1. RhF6 + SiH2Cl2 → RhClF5 + SiH2ClF (gas-phase ligand exchange): ωB97X-D3(BJ) Rh-F distance (reacting bond in the first reactant) 1.81 Å, Rh-F Mayer bond order (reacting bond in the first reactant) 0.90, Hirshfeld charge on the Rh in the first reactant 1.05 e, Si-Cl distance (reacting bond in the second reactant) 2.04 Å, Si-Cl Mayer bond order (reacting bond in the second reactant) 1.18, Hirshfeld charge on the Si in the second reactant 0.35 e